Computed values

1. the reaction CH3OH* + F* → CH3O* + HF* on Mo(110): harmonic transition-state theory on r2SCAN+rVV10//rev-vdW-DF2 (remark: the same calculation in rev-vdW-DF2 missed its lab check on barriers) log10(k_rev/s⁻¹) at 300 °C, per site at unit coverages 9.8